When the (1 0 0) facet of Ni-Cu compound NiCu2 (C2/m) (slab thickness = 15.2 Å) is calculated with LDA (remark: doubtful: it includes the strain energy of another functional's geometry), the specific surface energy is 2.93 J m⁻².
We ran LDA on the (1 1 0) facet of Mn-Zn compound MnZn (Pm-3m) (slab thickness = 12.7 Å) (remark: not the ground state) and found that its specific surface energy is 2.60 J m⁻².
We ran PBEsol on the (1 0 1) facet of sodium gallium telluride (NaGaTe2) (I4/mcm) (slab thickness = 13.0 Å) and found that its specific surface energy is 0.41 J m⁻².
We ran PET-OMAD-S+D3(BJ) (machine-learned potential) on the (11-20) facet of alpha-AlH3 (slab thickness = 11.2 Å) and found that its specific surface energy is 0.95 J m⁻².
We ran PBEsol on the (0 0 1) facet of chromium manganese aluminum antimonide (CrMnAlSb) (P2_1) (slab thickness = 9.9 Å) (remark: doubtful: it includes the strain energy of another functional's geometry) and found that its specific surface energy is 1.33 J m⁻².
When the (10-10) facet of wurtzite InN (slab thickness = 12.2 Å) is calculated with LDA (remark: doubtful: it includes the strain energy of another functional's geometry), the specific surface energy is 1.45 J m⁻².
When the (0001) surface of Li5Sn2 (R-3m) (19.8 Å film) is calculated with PBE+SOC (remark: doubtful: it includes the strain energy of another functional's geometry), the specific surface energy is 0.68 J m⁻².
We ran PBE on the (10-10) facet of Cu-Ti-Sn compound CuTiSn (P6_3mc) (slab thickness = 7.7 Å) and found that its specific surface energy is 1.32 J m⁻².